Calculated properties

## aluminum replacing a dangling-bond carbon atom back-bonded to three silicon atoms close to the interface of SiO$_{2}$ with the polar surfaces of 4H-SiC, 0.9 Å into the 4H-SiC from interface 2, the C face, (000-1), of 4H-SiC against SiO2
HISS results
remark: one site in one model; includes a wider rearrangement of the stack; its depth differs with its charge; a hybrid's energy for a metal is a doubtful reference; not checked against measurements
passivation reaction energy (negative if exothermic) exchanging atoms with fcc Al and graphite (Fermi level at mid-gap of 4H-SiC): 3.26 eV